We ran r2SCAN+rVV10//rev-vdW-DF2 on ring-opening reaction of cyclo[C(C)CCCHCHCH]* to adsorbed CCCHCHCHCC over Ru(101̄5) (remark: not checked against measurements) and found that its ΔE_rxn (species adsorbed separately) is 0.17 eV. When the reaction Mo(CO)6 → Mo(CO)5* + CO* at a full inhibitor layer of CF3COOH (bound by CF3COOH → C2OF3* + O* + ½ H2; 3.9 per nm²) on bare Mo(110) surface (1.54 nm² surface unit cell) is calculated with optB88-vdW//r2SCAN+rVV10 (remark: not checked against measurements), the reaction energy from the separated reactants to the adsorbed products is -0.04 eV. We ran ωB97M-V//r2SCAN+rVV10 on the reaction AsH3 → AsH2* + H* (with the H going to the surface's O, opening one of the surface's Si-O bonds) on methylated a-SiO₂ representing SiOCH, with surface densities of 2.8 nm⁻² for Si-CH₃ and 1.4 nm⁻² for OH (1.45 nm² surface unit cell) (remark: not checked against measurements; one patch of a glass that a learned potential made; the slab may have a lower form) and found that its reaction energy from the separated reactants to the adsorbed products is 1.34 eV.